Crystal  Case  Method  Remark  Result
the reaction Zn(C2H5)(acac)* → Zn(C2H5)* + acac* on Ir(111)  acac: acetylacetonate  optB88-vdW//rev-vdW-DF2  the same calculation in rev-vdW-DF2 missed its lab check  activation barrier relative to the adsorbed reactant 0.47 eV; transition-state energy referenced to the vapor-phase reactant -2.05 eV
Si  Ag_Si, charge 0, spin 1/2, about Cs symmetry, nucleus: Si with 4 Si at 2.35 to 2.37 Å, 2.35 Å from the atom with the most spin, mean of 2 alike  DD-PBE0 on HSE06 geometries  not the lowest state that a search found; not HSE06's ground state; may be spin-contaminated; sensitive to the k-mesh; rough, as it's sensitive to the k-mesh; the isotropic part lacks core polarization  isotropic ²⁹Si hyperfine parameter A_iso 15.2 MHz; ²⁹Si dipolar hyperfine coupling T (A∥ = a_iso + 2T) 3.08 MHz